First-principles data

| Formula | Space group | Case | Theory | Remark | Result |
|---|---|---|---|---|---|
| NbInS2 | - | (11-20) film, about 8 Å thick, with vanadium in place of the outermost niobium | HSE06 | - | magnetization M 0.18 μB per atom |
| ordered Sc0.375In0.375Ga0.25N | #8 | neutral gallium-on-indium antisite (GaIn) (site 3 of 3), 48 atoms/cell | DSH | - | computed largest energy gap near the Fermi level 2.477 eV; computed energy gap between occupied and unoccupied states 2.477 eV |
| La3Cu(110) surface | #123 | 5.1 Å thick film | r2SCAN | - | mean NN distance 2.968 Å; slab thickness d between the centres of the outermost atoms 2.910 Å; minimum distance between any two atoms 2.896 Å |
| ZrTaC2 | Pmmn | (010) surface, 9.1 Å film | LDA | doubtful: it includes the strain energy of another functional's geometry | surface energy σ 1.81 J m-2 |